Calculated properties

IrPt2, (10-10) film, about 12 Å thick ({211} on the underlying cubic axes), with Ni for the outermost Pt by r2SCAN → magnetic moment 0.31 μB per atom
Al2 Fe5(10-11) surface [R-3m], t_film = 10.2 Å by PBEsol → magnetic moment 1.49 μB per atom
LuFe4Ge2 [P42/mnm] by HSE12 → magnetic moment 1.56 μB per atom
FeCu4Se4 [I-42m] by rMS-RPBEl → magnetic moment 0.44 μB per atom
Ba2CrNbO6 [Fm-3m] by rSCAN (remark: not the ground state) → magnetic moment 0.30 μB per atom
iron(II) niobate(0 1 0) surface [C2/m], t_film = 3.7 Å by r2SCAN → magnetic moment 0.44 μB per atom
Ca2 F8 Rh1(0 0 1) surface [C2/m], t_film = 12.7 Å by r2SCAN (remark: doubtful: two programs disagree under PBEsol) → magnetic moment 0.09 μB per atom
Al2 Cr2 V3(10-11) surface [R-3m], t_film = 14.3 Å by SOGGA (remark: doubtful) → magnetic moment 0.32 μB per atom
TbVO4 [I41/amd] by r2SCAN → magnetic moment 1.00 μB per atom
Ag1 F6 Fe1 K1(1 0 0) surface [C2], t_film = 5.9 Å by optB88-vdW → magnetic moment 0.44 μB per atom
MoCr3Rh4 [I4/mmm] by LDA (remark: not the ground state) → magnetic moment 0.05 μB per atom
Mn1 Ni3(0001) surface [R-3m], t_film = 16.2 Å by r2SCAN → magnetic moment 1.45 μB per atom
Ta4Rh, (110) film, about 10 Å thick ({310} on the underlying cubic axes), with V for the outermost Ta by PBEsol → magnetic moment 0.42 μB per atom
Co1 Pd2 Pt2(1 1 0) surface [I4/mmm], t_film = 7.6 Å by HSE06 → magnetic moment 0.69 μB per atom
Co1 Cr1 V2(1 1 0) surface [P4/mmm], t_film = 8.1 Å by r2SCAN (remark: doubtful) → magnetic moment 0.35 μB per atom
Co2 Ga1 Y2 [P4/mbm] by PBEsol → magnetic moment 0.13 μB per atom